Calculated properties

amorphous Al2SiO5, one H2 molecule, at one cell's bottleneck, in a ring of 5 Al, 1 Si and 6 O atoms, centred 1.75 Å from the nearest atom of the undisturbed glass, closest contact H to O 1.90 Å; PBE0-D3(BJ) on r2SCAN+rVV10 geometries (remark: not checked against measurements; a learned potential made the glass; counted from a lower form of the glass); migration energy Em (deepest site to the peak of the lowest-barrier path across the glass) 1.28 eV
organosilica glass (SiCOH) with Si:CH3 = 3:1 (model composition Si30C10O55H30), one CO molecule, at one cell's bottleneck, centred 1.69 Å from the nearest atom of the undisturbed glass, closest contact O to H 2.41 Å; rev-vdW-DF2 on r2SCAN+rVV10 geometries (remark: not checked against measurements; the glass is a bond-switching model; a lower site may be missing); migration energy Em (deepest site to the peak of the lowest-barrier path across the glass) 0.78 eV